Simulation summary

Calculations on a Zn atom (bonded to 4 O; 3.45 Å from the defect) at an O vacancy holding two H (charge +2; as one H on metal and a hydroxyl; the missing O was bonded to 4 Zn; nearest metals Zn at 1.8 Å, Zn at 1.9 Å, Zn at 2.1 Å, Zn at 2.4 Å and Zn at 3.4 Å) in amorphous GaZnO_x (Ga/Zn = 1/2) with HSE06 on r²SCAN geometries (remark: such values missed their lab check; a learned potential made the glass) yield an electric quadrupole interaction constant C_Q(⁶⁷Zn) of 32.5 MHz.

With DFT (r2SCAN), we obtain for Ir-site Na (NaIr) in IrAl [Pm-3m] a Bader charge on Na of 0.72 e, an atomic magnetic moment of sodium of 0 μ_B, a relaxation volume of 3.8 Å3, a shortest sodium-aluminum distance of 2.61 Å and a shortest sodium-iridium distance of 3.00 Å.

Calculations on B on Al's site next to S on N's site in wurtzite AlN [P63mc] (charge +1) with DFT (r2SCAN) (remark: such values missed their lab check, which had only other elements) yield an initial-state E_B(defective) − E_B(pristine) for Al 2p, averaged over 3 atoms 2.8 Å from the defect center of 0.67 eV, an Al 2p binding energy shift relative to defect-free bulk in the initial-state approximation (single atom 2.9 Å from the defect centre) of 0.83 eV, an initial-state ΔE_B(Al 2p) w.r.t. perfect crystal (avg. of 2 atoms at r = 3.1 Å from defect center, lower-valued of 2 site types at this r) of 0.56 eV, an initial-state ΔE_B(Al 2p) w.r.t. perfect crystal (one atom at r = 3.1 Å from defect center, higher-valued of 2 site types at this r) of 0.66 eV, an initial-state E_B(defective) − E_B(pristine) for Al 2p, averaged over 2 atoms 3.5 Å from the defect center of 0.41 eV and an initial-state E_B(defective) − E_B(pristine) for Al 2p, averaged over 2 atoms 3.7 Å from the defect center of 0.36 eV.

With harmonic transition-state theory on optB88-vdW//rev-vdW-DF2, we obtain for the reaction Ni(Me-amd)2* → Ni(CH3NC(CH3)NCH2)(Me-amd)* + H* on Ni/Si-terminated NiSi(010) (axes b < a < c) (Me-amd: N,N'-dimethylacetamidinate) (remark: the same calculation in rev-vdW-DF2 missed its lab check on barriers; the surface itself rearranges; the barrier may be too low, as DFT didn't follow the whole path) a lg(k_fwd/s⁻¹) at 200 °C of 4.2, a lg(k_fwd/s⁻¹) at 300 °C of 5.8, a lg(k_fwd/s⁻¹) at 400 °C of 6.9, a lg(k_rev/s⁻¹) at 300 °C, site-normalised, unit coverages of 1.3 and a log10 of the fraction of gas-phase collisions with the surface that lead to reaction at 300 °C of 0.0.

Calculations on the reaction Si-H* + SbCl3 → Si-SbCl2* + HCl (ligand exchange on a hydrogen-ended surface) on Si(100)-(2×1):H, one H per surface dimer atom (cell cross-section 1.18 nm² parallel to the surface) with ωB97M-V//r²SCAN+rVV10 (remark: not checked against measurements; a lower path may exist) yield an activation barrier from the adsorbed state of 2.31 eV, a relative energy of the transition state (zero = separated reactants) of 1.81 eV, a reverse activation energy from the adsorbed products of 1.89 eV and an overall barrier height, largest energy difference between any state and a later, higher one, counting desorption of 2.31 eV.

Calculations on pentamolybdenum trisilicide (Mo5Si3) [I4/mcm] (W5Si3-type, uniaxial tension along [100], other stress components relaxed) with DFT (r2SCAN) yield a ρv² of the slowest elastic wave at 15% elongation of 23.7 GPa.

Calculations on O2* → 2 O* over diene-covered Ru(10-15) at a dmbd density of 1.2 nm⁻² (1.69 nm² cell, dmbd: 2,3-dimethylbutadiene) with optB88-vdW//rev-vdW-DF2 (remark: the same calculation in rev-vdW-DF2 missed its lab check on clean surfaces' barriers; any barrier to entering the layer is left out) yield an energy of the activated complex relative to the reactant in the gas phase of -2.95 eV.

Calculations on Janus monolayer SnSiS2 of SnS type with Si–S in the top sublayer and Sn–S in the bottom sublayer (geometry optimization started from a polar phase) with HSE06 on r²SCAN+rVV10 geometries (remark: not checked against measurements; another form is lower than the polar one) yield a calculated band-gap energy of 1.55 eV.

With ωB97X-V, we obtain for the product complex for the gas-phase ligand-exchange reaction RuHF4 + AlH3 → RuH2F3 + AlH2F (multiplicity = 4) a d(F–Al) of the additional bond between the reactants of 1.83 Å, a Mayer bond index of the additional F–Al bond joining the two reactants of 0.57, a Hirshfeld group charge Q of the atoms originating from the first reactant of -0.10 e and a sum of atomic spin populations over the first reactant of 2.74.

Calculations on a freestanding (001)-oriented film of TiO2 in the α-PbO2 structure (Pbcn, 6 cation layers thick) (orientation referred to a 4.5 Å × 5.5 Å × 4.9 Å cell, 2×1 periodic cell, after adsorption of 5 H2O per 50 Å² on each face) with r²SCAN on r²SCAN+rVV10 geometries (remark: not checked against measurements; these methods wrongly put other TiO2 phases below rutile) yield an E − E(bulk P42/mnm rutile + free H2O) at 0 K of -143.2 meV per cation and a bulk energy of the corresponding polymorph with respect to rutile (P42/mnm) of -19.5 meV per cation.

With r²SCAN-D4/SMD//B3LYP-D4, we obtain for the aqueous cleavage of the Si-Cl bond of Si(SiH3)3-Cl (a cluster model of silicon after a halogen's etch) by water (helped by F⁻) (3 further explicit waters, etchant at 1 mol/L, direct path with no adduct) (remark: this method missed its lab check; the change with temperature is unreliable; another of the molecules may react from a side branch more easily; rough, as its top isn't a saddle) a log10 of the reaction rate per bond in 1/s from the Eyring equation at 80 °C with 1 M etchant of 5.7.

With r²SCAN on HSE06 geometries, we obtain for a pair made of Si-site vanadium and antisite Si on the C sublattice in 4H-silicon carbide (4H polytype, +2 charge state, spin-1/2, both on h sites (C and Si), roughly Cs symmetry) a total spin-up minus spin-down population of the C atoms of 0.12 electrons, a total spin-up minus spin-down population of the Si atoms of 0.05 electrons and a total spin-up minus spin-down population of the V atoms of 0.84 electrons.